First-principles data

According to PBEsol, a neutral Ag vacancy (site 4 of 5) in Ag5Cu4 [I4mm] (36-atom cell) (remark: doubtful: it relaxed to a cell whose proportions differ from the given one's by over 8%) has a N(E) within ~0.4 eV of EF of 0.298 states/eV per atom.
According to vdW-DF-cx, BaCa3Pd [Pm-3m] has a N(E) within ~0.4 eV of EF of 0.896 states/eV per atom.
At the r2SCAN+SOC level, Li substituting for Pd (site 2 of 2) in Pd2NiAg3Sn2 [Pm] (1 in 8) shows a N(E) within ~0.4 eV of EF of 0.435 states/eV per atom.
At the SG4 level, SrCuO2 [#63] shows a N(E) within ~0.4 eV of EF of 0.178 states/eV per atom.
At the PBEsol level, MgRh2In [#123] shows a N(E) within ~0.4 eV of EF of 0.366 states/eV per atom.
At the PBEsol level, ZrNiInSe3 [#63] shows a N(E) within ~0.4 eV of EF of 0.507 states/eV per atom.
According to HSE06, a neutral vacant F site (site 3 of 3) in AgRhF5 [#15] (28-site supercell) has a N(E) within ~0.4 eV of EF of 0.118 states/eV per atom, a spin polarization near EF of -91.75 %, a total magnetization of the cell of 3 μ_B and a largest local magnetic moment (spin contribution) of 0.594 μ_B.
According to r2SCAN, neutral S on the Te site in MoVS3Te [#187] (36-site supercell) has a N(E) within ~0.4 eV of EF of 0.310 states/eV per atom, a spin polarization near EF of -25.84 %, a total magnetization of the cell of 5.758 μ_B and a largest local magnetic moment (spin contribution) of 1.003 μ_B.
At the HSE06 level, Hf incorporated on the Y sublattice (8-fold site) in Y10Ga3As3 [#189] (Hf doping level: 5%) shows a N(E) within ~0.4 eV of EF of 0.467 states/eV per atom.
At the LDA level, W incorporated on the Bi sublattice in Sc5Bi3S [#193] (W doping level: 16.7%) shows a N(E) within ~0.4 eV of EF of 0.678 states/eV per atom.
According to PBEsol+SOC, Ba2YFe3O8 [#123] (remark: not the ground state) has a N(E) within ~0.4 eV of EF of 0.421 states/eV per atom, a largest local magnetic moment (spin contribution) of 3.589 μ_B and a largest magnitude of the atomic orbital moment μL of 0.037 μ_B. Experiment gives it an ordered moment of 3.8 μB (for Fe, 10 K, neutron diffraction).
According to LDA, Cu incorporated on the Zn sublattice in Rh2ZnSn4 [#166] (1 out of 4) has a N(E) within ~0.4 eV of EF of 0.437 states/eV per atom.